First-principles data

According to revPBE, the (10-10) hexagonal GaP surface (t_film = 6.7 Å) has an IP of 5.23 eV. Experiment gives GaP (F-43m) an ionisation energy of 6.05 eV.